First-principles data

When SrMg3Au intermetallic [P21/m, No. 11] is calculated with r²SCAN, the absorptive part of the interband relative permittivity at 3 eV is 5.1 and the absorptive part of the interband relative permittivity at 5 eV is 2.0.
We ran r²SCAN on the yttrium nickel arsenide Y3Ni7As4 [C2/m, No. 12] and found that its absorptive part of the interband relative permittivity at 0.5 eV is 42, its absorptive part of the interband relative permittivity at 0.75 eV is 33, its absorptive part of the interband relative permittivity at 1 eV is 25, its absorptive part of the interband relative permittivity at 1.25 eV is 19, its absorptive part of the interband relative permittivity at 1.5 eV is 18 and its absorptive part of the interband relative permittivity at 2 eV is 17.